## W (bcc) sigma-5 (310)[001] symmetric tilt boundary containing P, lowest-energy site, one solute atom per 0.79 nm²
DFT-r2SCAN results
r_min(P–W) measured from the solute: 2.36 Å
Bader charge on the P solute atom: -1.38 e
Voronoi atomic volume of segregated P: 12.1 Å3